Simulation summary

monoclinic HfO2 (P21/c), Si on Hf's site next to a vacancy of O by HSE06 (remark: some electrons of Si_Hf–v_O(-4) may be the host's own) -> spin magnetic moment in the -4 charge state 0 Bohr magnetons